Calculated properties

Hf2Ti3Ni2Os3 in Pmma, No. 51, (001) surface by RPBE -> adsorption energy of O by RPBE -2.23 eV